DFT results

Q: What does HSE06 give for Y₃GaAl₃N₇ in Cm?
A: The average distance from Y to its 4 nearest neighbors is 2.223 Å.